{"formula": "GeSi2", "sg": "Pm", "case": "B dopant on a Si site (site 4 of 8), site fraction 1/16", "xc": "SevenNet-0 (machine-learned potential)", "substitutional energy [eV]": 0.91}
{"formula": "AuCo2Si4", "sg": "R-3m", "case": "As dopant on a Si site (10-fold site), site fraction 1/16", "xc": "PBEsol", "substitutional energy [eV]": 0.76}
{"formula": "open-framework silicon (Si24)", "case": "substitutional W impurity (site 2 of 3), site fraction 1/36", "xc": "HSE06", "remark": "doubtful: it includes the strain energy of another functional's geometry", "substitutional energy [eV]": 3.94}
{"formula": "InRhIrTi", "sg": "I-4m2", "case": "Mo dopant on a Ti site, site fraction 1/8", "xc": "r2SCAN", "substitutional energy [eV]": 2.62}